At the r2SCAN+rVV10 level, C12H15ClN2OS in P-1 shows a mean atoms-in-molecules (AIM) basin volume for C of 9.3 Å3, a mean atoms-in-molecules (AIM) basin volume for H of 6.3 Å3, a mean atoms-in-molecules (AIM) basin volume for O of 16.0 Å3, a mean atoms-in-molecules (AIM) basin volume for N of 12.8 Å3, a mean atoms-in-molecules (AIM) basin volume for S of 27.8 Å3 and a mean atoms-in-molecules (AIM) basin volume for Cl of 33.2 Å3.
At the r2SCAN level, V4NiRh4 in I4/mmm shows a density of states at the Fermi level of 1.00 per eV per atom.
At the r2SCAN+U level, Mg2NiSbO6 in P21/m shows an effective DOS N_v (T = 300 K) of 6.5e+19 cm⁻³, an E(VB) − E(VB−1) in the spin channel of the valence-band maximum of 0.01 eV and an energy separation between the spin-up and spin-down valence-band maxima of 0.23 eV.
According to r2SCAN, K2SmTbO4 in P2/m (remark: 4f levels left out) has a theoretical direct gap E_g^dir of 4.31 eV.
At the r2SCAN+rVV10 level, C8H14CuO12 in P21 shows a theoretical E_gap of 1.87 eV.
At the HSE06 level, Li3ErSb2 in P-3m1 (remark: 4f levels left out) shows a theoretical direct gap E_g^dir of 1.40 eV.
At the r2SCAN level, MgNbNi2 in P4/mmm shows an unscreened intraband plasma energy of 5.17 eV, a minimum Drude plasma frequency over polarization directions of 4.22 eV, a first (lowest) plasmon energy of 13.58 eV, a −ε′/ε″ (633 nm) of 0.41, a solar energy absorption of an opaque layer of 37 % and a luminous transmittance of a 10 nm thick film of 29 %.
At the r2SCAN level, Sc2Ag8Zn in C2/m shows a CIELAB lightness L* of 77, a CIE 1976 a* coordinate of 1, a b* value of 4 and a C*_ab of 4.
According to r2SCAN, Zr5IrZn4 in P4/mmm has a maximum ρλ over the transport axes of 46.6 ×10⁻¹⁶ Ω m².
At the r2SCAN+rVV10 shifted to the HSE06 gap level, Rb2Dy2US6 in C2/m shows a refractive index in the long-wavelength limit of 2.05, an optical dielectric constant of 4.21, a refractive index at 589 nm of 2.12, a long-wavelength birefringence of 0.145, an optical anisotropy Δn (589 nm) of 0.177 and a direct absorption onset at α = 1 μm⁻¹ of 2.79 eV.
According to r2SCAN, MoNi3Pt in P-1 has a heat of formation of -0.05 eV atom⁻¹.
According to r2SCAN, HfTi5Ga6 in Immm has a heat of formation of -0.50 eV atom⁻¹.
At the r2SCAN+U level, Co2F5 in P-1 shows an average volume per atom of 11.5 Å³ per atom.
According to r2SCAN+rVV10, CaInBi2 in P4/mmm has an Im ε_inter at ħω = 3 eV of 9.0 and an Im ε_inter at ħω = 5 eV of 5.3.
At the r2SCAN shifted to the HSE06 gap with spin–orbit coupling level, Tl3Ac2BiS6 in C2/m shows a theoretical absorption threshold measured from the band-gap energy of 0.52 eV, a direct absorption onset at α = 10 μm⁻¹ of 2.26 eV, an α_dir(589 nm) of 1.7 per μm and an ideal solar cell efficiency for a 0.5 μm thick absorber with direct absorption only of 15.2 %.
According to r2SCAN, Li3PrAs2 in P-3m1 has an electron occupation of the 5d subshell per praseodymium atom of 2.0, an electron occupation of the 4s subshell per arsenic atom of 1.6, a centre of gravity of the occupied As 4s states with respect to the top of the valence band of -10.24 eV, an electron occupation of the 4p subshell per arsenic atom of 4.4 and a centre of gravity of the occupied As 4p states with respect to the top of the valence band of -2.18 eV.
At the HSE06 level, TlPbMnCl6 in P1 shows a theoretical E_gap of 1.73 eV.
At the r2SCAN+U+rVV10 level, Pb3MnCl8 in C222 shows an energy above the hull (EAH) of 94 meV/atom, a calculated density of 4.18 g/cc and a ΔE_f with SOC of -1.278 eV atom⁻¹.
At the r2SCAN+U+rVV10 level, titanium tribromide in P-1 shows an elastic constant C45 of 0.0 GPa, an elastic constant C46 of 1.1 GPa and an elastic constant C56 of 0.0 GPa.
According to r2SCAN, Sc3Cu in Pnma has a closest Sc–Cu contact distance of 2.55 Å.
At the r2SCAN level, CuSc6Se5 in C2/m shows a bulk modulus K of 79 GPa.
According to r2SCAN, Li2SeO4·H2O in P21 has a hole mass along an axis tilted 5° from [101] of 13 m₀ and an effective hole mass parallel to b of 26 m₀.
According to r2SCAN, Hf2Co6B in Fm-3m has an average volume per atom of 11.7 Å³ per atom.
According to r2SCAN, LiCdNp2O8 in C2/m has a closest Np–O contact distance of 1.87 Å, a closest Li–O contact distance of 2.19 Å and a closest Cd–O contact distance of 2.20 Å.
According to r2SCAN+U, LiAmVF6 in P-31c has a local magnetic moment on Am of 5.69 Bohr magnetons and a local magnetic moment on V of 2.06 Bohr magnetons.
According to r2SCAN, La2LuS3 in P-3m1 has a main component V_zz of the EFG tensor at La of -3.41 ×10²¹ V/m², a La quadrupolar asymmetry parameter η_Q of 0.00, a La quadrupolar coupling magnitude of 17.0 MHz, a highest NQR transition frequency for La of 3.64 MHz, a main component V_zz of the EFG tensor at Lu of 2.15 ×10²¹ V/m² and a Lu quadrupolar asymmetry parameter η_Q of 0.00.
At the r2SCAN level, FePd6Te in P4/mmm shows a Re(ε) at 633 nm of -7.6 and an absorptive part ε_2 of the complex permittivity for 633 nm light of 31.
According to r2SCAN, LaMgAuGe2 in I-4m2 (remark: metallic, and in good metals electrons carry most of the heat) has a κ_e (Wiedemann–Franz, 300 K) of 7.8 W/mK, a B/G of 2.61, a compressional wave velocity of 3.94 km s⁻¹, a shear sound velocity of 1.98 km s⁻¹, a mean sound speed of 2.22 km s⁻¹, a characteristic Debye temperature Θ of 239 K and a minimum lattice thermal conductivity of 0.57 W/mK.
According to r2SCAN, BaRu2Ga2C in P4/mmm has an Im ε_inter at ħω = 3 eV of 12 and an Im ε_inter at ħω = 5 eV of 5.7.
At the r2SCAN level, Ti4Pt5Zn in P4/mmm shows a net magnetic moment μ of 0.00 μ_B/atom.
According to r2SCAN, BaCa3Al8 in R3m has a Ba 5d PDOS at E_F (states/eV/Ba atom) of 0.51, a Ca 3d PDOS at E_F (states/eV/Ca atom) of 0.41 and an Al 3p PDOS at E_F (states/eV/Al atom) of 0.38.
At the r2SCAN level, Ba2NiPd3Sn4 in P-4m2 shows a closest Ni–Sn contact distance of 2.64 Å, a closest Pd–Sn contact distance of 2.64 Å and a closest Ba–Ni contact distance of 3.54 Å.